Calculated properties

Calculations on antiparallel BL SnS2 in the AbC AcB → AbC BaC sliding transition (sites lettered from the bottom, anions in capitals) with rev-vdW-DF2 (remark: not checked against measurements; sensitive to the choice of valence shells) yield an interlayer binding energy of 16.98 meV/Å², a sliding energy barrier of 19.23 meV per unit cell, an energy barrier per unit area for interlayer sliding of 1.644 meV/Å² and an interlayer shear strength of 395 MPa.
With CCSD(T)//ωB97X-D3(BJ), we obtain for the gas-phase dissociative electron attachment e⁻ + P(O)H2 → P(O)H + H⁻ (remark: not checked against measurements) a thermodynamic threshold energy at 0 K of 1.28 eV.
With RPBE, we obtain for the Ti-terminated rock-salt TiN(111) / C11b MoSi2(110) junction (listed from the bottom up, matched at 7:3 surface cells, strained by up to 0.6%, each crystal's close-packed rows turned from the last one's by 19°) (remark: the same calculation in r2SCAN missed its lab check; an idealized interface) an adhesion energy of MoSi2 on TiN of 3.82 J m⁻².
With ωB97M-V//r2SCAN+rVV10, we obtain for PCl3 adsorbate on a fluorinated α-Al2O3(0001) slab, 15.3 bridging F atoms/nm² (coverage 0.73 per nm², intact) (remark: not checked against measurements) an E_ad (negative values indicate attraction to the surface) of -0.33 eV.
With r2SCAN+rVV10, we obtain for the reaction SiHCl3(g) → SiHCl2* + Cl* (dissociative adsorption) at the two atoms of one dimer (bare Si and bare Si) on Si(001)-(2×1):H with one Sn atom immediately below the reaction site, which is itself not part of the H coverage (2.36 nm² cell) (remark: not checked against measurements) an E_ads before reaction (negative = bound) of -0.38 eV and a reaction energy relative to the separated reactants of -2.42 eV.
With transition-state theory on optB88-vdW//r2SCAN+rVV10 (no better than guessing on published processes), we obtain for the initial uptake of (cyclopentadienyl)tris(dimethylamido)hafnium after the inhibitor benzotriazole (100 Pa; a layer with a one-molecule gap in each cell wherever it stays) on clean W(110) vs. amorphous SiO2 with 4.1 OH/nm² (precursor at 10 Pa) (remark: r2SCAN+rVV10 missed its lab check on sticking probabilities; first steps on ideal surfaces, not a film's selectivity; one patch of a glass that a learned potential made; the slab has a lower form; this approach missed its lab check on selectivity; uptake on SiO2 is rough; uptake on W(110) may be too high) a log10[uptake rate on W(110) / uptake rate on SiO2] at 150 °C of 0.0, a log10[uptake rate on W(110) / uptake rate on SiO2] at 250 °C of -0.3 and a log10[uptake rate on W(110) / uptake rate on SiO2] at 350 °C of -1.1.
Calculations on the aqueous conversion of [Zn(C5H7O2)(H2O)4]⁺ (octahedral, singlet, ligand bound by 2 carbonyl O) to [Zn(C5H7O2)(H2O)3]⁺ (trigonal bipyramidal, singlet, ligand bound by 2 carbonyl O) (balanced by liquid water; ligand, in any protonation state: acetylacetonate) with PBE0-D3(BJ)/SMD//B3LYP-D4 with no outer waters (remark: not checked against measurements) yield a standard free energy change ΔG° at 25 °C of 1.3 kJ/mol.
Calculations on F at an interstitial site (F_{i}) in Si (charge +1, C2 symmetry, local vibrational mode: the only one, an asymmetric Si-F-Si stretch) with HSE06 at r2SCAN's lattice yield a harmonic wavenumber for a supercell of 64 lattice sites with single-k-point sampling of 620 cm-1.
With r²SCAN, we obtain for a Zn atom (neighbours O at 1.96, 1.96, 2.11 and 2.28 Å; nearest metal Zn at 2.74 Å; 1.66 Å from the defect) at an O vacancy (charge +1; the missing O was bonded to 1 In, 1 Ga and 1 Zn; nearest metals Zn at 1.7 Å, Ga at 1.9 Å, In at 2.6 Å, Ga at 3.0 Å and Ga at 3.0 Å) in amorphous In-Ga-Zn oxide (In:Ga:Zn = 1:3:2) (remark: a learned potential made the glass; this form is never the stable one in HSE06) a s-projected atomic spin population (PAW sphere) of 0.031 electrons, a p-orbital spin population in the atom's PAW sphere of 0.026 electrons and an on-site d spin population (PAW sphere) of 0.009 electrons.
With PBEsol on rescaled r2SCAN geometries (VASP), we obtain for Y_Ga at the ISF on the (111) plane in AsGa [F-43m] (charge 0, relative to its site in the bulk) (remark: not checked against measurements) a segregation energy in a hexagonally stacked layer 0.4 Å from the fault centre towards the cation face of -0.189 eV and a site energy at 2.9 Å from the fault center toward the anion face (hexagonal stacking) of -0.086 eV.
Calculations on the nearest metal to an H on metal at an O vacancy holding two H (charge +2) in amorphous mixed oxide of indium, gallium and zinc in the atomic proportions 10:1:1 with r²SCAN (remark: such values missed their lab check, which had only other elements; a learned potential made the glass) yield a mean magnitude of the ¹¹⁵In quadrupolar coupling constant C_Q over 4 sites where that atom is In of 173 MHz, a smallest ¹¹⁵In NMR quadrupolar coupling magnitude C_Q among 4 sites where the atom in question is indium of 62 MHz, a ¹¹⁵In nuclear quadrupole coupling constant C_Q (absolute value, maximum over 4 indium sites) of 286 MHz and a 1σ width of the distribution of indium-115 quadrupolar coupling (C_Q) magnitudes over 4 In sites of 97 MHz.
With rev-vdW-DF2, we obtain for one W atom filling a monovacancy 4.1 Å beneath the Cu(111) surface a W z-coordinate relative to the top atoms of the clean slab (positive towards vacuum) of -4.09 Å, a W displacement from the ideal lattice site of 0.06 Å, a shortest W–Cu distance of 2.57 Å, a Bader charge on W of 0.51 e and a largest shift in a host atom's position of 0.09 Å.
With rev-vdW-DF2, we obtain for the reaction Ir(EtCp)(cod)* → Ir(cyclo[CCH2CH2CHCHCH2CH2CH])(EtCp)* + H* on Ir(111) precovered with 3.7 NH per nm² (1.61 nm² cell, cod: 1,5-cyclooctadiene) (remark: this method missed its lab check on clean surfaces' barriers; the search may have missed a lower arrangement of the layer; any barrier to entering the layer is left out) a TS energy vs. gas-phase reactant of -0.47 eV.
Calculations on Ti(CH3CH(CH2)CH3)Cl3* → TiCl3* + CH3CH(CH2)CH3* on the Al-terminated γ-TiAl(110) surface with RPBE//rev-vdW-DF2 yield an intrinsic activation energy of the surface step, from the adsorbed reactant of 0.56 eV.
With r2SCAN+rVV10//rev-vdW-DF2, we obtain for the elementary step Mo(NH2)(CO)2* → Mo(NH2)(CO)* + CO* on the Mo/N termination of β-Mo2N(001) (remark: this method puts whole depositions too far uphill; the surface itself rearranges) a surface reaction energy ΔE, each adsorbate in its own cell of 0.49 eV.
Calculations on an hcp Ru(0001)–B–Ru(0001) junction with 3.5 B atoms per nm² (listed from the bottom up, close-packed rows parallel) with r²SCAN (remark: this method missed its lab check; an idealized interface) yield a work of separation at the weakest cut of 5.25 J m⁻².
Calculations on the reaction H2O* + O* → 2 OH* on Ni/Si-terminated NiSi(010) (axes b < a < c) with harmonic transition-state theory on RPBE//rev-vdW-DF2 yield a 200 °C forward rate constant per site at unit coverages, log10(k/s⁻¹) of 11.5, a 300 °C forward rate constant per site at unit coverages, log10(k/s⁻¹) of 11.6, a 400 °C forward rate constant per site at unit coverages, log10(k/s⁻¹) of 11.7 and a lg(k_rev/s⁻¹) at 300 °C, site-normalised, unit coverages of 5.3.
With transition-state theory on r2SCAN+rVV10, we obtain for the reaction [C4H7O2]* + MoCl5 → Cl* + [C4H7O2]MoCl4 at a full inhibitor layer of butanoic acid (bound by nPrCOOH + OH* → C4H7O2* + H2O; 3.4 per nm²) on amorphous SiO2 surface with an OH density of 4.1 nm⁻² (1.45 nm² cell, gas at 10 Pa) (remark: not checked against measurements; an unconfirmed saddle; one patch of a glass that a learned potential made; the separated products may be too high; the slab has a lower form; with estimated vibrations) a log10 of the net rate per site in s⁻¹ at 250 °C, ignoring competing reactions of -7.4, a log10 of the net rate per site in s⁻¹ at 400 °C, ignoring competing reactions of -5.9 and a log10 of the net rate per site in s⁻¹ at 550 °C, ignoring competing reactions of -4.9.
With GGA-PBEsol, we obtain for the band of the symmetric Si-C stretch of CH3 bonded to Si (one mode per cell) at the reacting site after the step O-H* + SiMe3(NMe2) → O-SiMe3* + HNMe2 on hydroxylated monoclinic HfO2(-111) with terminal and bridging OH densities of 2.3 and 2.3 nm⁻² respectively (1.3 nm² cell) (remark: not checked against measurements; the product may have lower forms; rough, from few k-points) an integrated IR absorption intensity per cell, summed over both in-plane polarisations of 2.7 km/mol.
Calculations on Na incorporated on the Al sublattice (Na_{Al}) in AlSb with r2SCAN+rVV10 with HSE06 band edges (remark: a further charge may be stable) yield a highest thermodynamically stable charge state of 0.00 e and a lowest stable defect charge state of -2 e.
With r²SCAN, we obtain for an O atom (bonded to 2 In and 1 Ga; 1.62 Å from the defect) at interstitial H (charge -1; as a hydroxyl; nearest metals Ga at 2.5 Å, Ga at 2.6 Å, Ga at 2.6 Å, In at 2.9 Å and In at 2.9 Å) in amorphous In-Ga-Zn oxide (In:Ga:Zn = 2:3:1) (remark: not checked against measurements; a learned potential made the glass; it may ionize in a larger cell; metals trap two of the electrons, and in HSE06 such forms are almost never as stable as charge +1; without the cell's charged background, about 0.2 eV higher per unit of positive charge; with the core hole its sign may differ) an initial-state contribution to the O 1s binding energy shift from the average over O atoms in the defect-free film of 0.03 eV and an O 1s BE shift (initial state only, same atom, defective minus pristine) of 0.18 eV.
With r2SCAN+SOC + Boltzmann transport with a constant mean free path, we obtain for La3Se4 [I-43d] (r2SCAN structure) (remark: the same calculation in r2SCAN missed its lab check; without dispersion, so weakly bound layers or chains may lie too far apart) a single-band carrier concentration at 295 K from the absolute value of the mean R_H of 0.634 ×10²² cm⁻³ and a ratio of Hall mobility to mean free path (in nm) at 295 K of 3.76 cm2/V·s.
With r2SCAN+rVV10, we obtain for adsorbed AlCl3 on clean InP(110) (coverage 0.68 per nm², intact) an adsorbate charge state from Bader charge analysis (net charge, electron gain negative) of -0.01 e and a VL shift upon adsorption of 0.49 eV.
Calculations on InGaZnO4:Ta (R3m, 25% substitution on the In site, [Ta] = 3.1×10²¹ cm⁻³) (crystal with Ga and Zn in separate layers, periodic array of neutral dopants, at the undoped r2SCAN lattice, no spin-orbit coupling) with HSE06 on r2SCAN geometries (remark: this method missed its lab check) yield an optical bandgap increase with E_F raised rigidly in the undoped host bands to give the same electron count of 2.012 eV, a rigid-band electron optical effective mass of the undoped host at equal carrier density of 0.637 m_0 and an unscreened ħω_p (undoped host, rigid bands, same electron concentration) of 2.58 eV.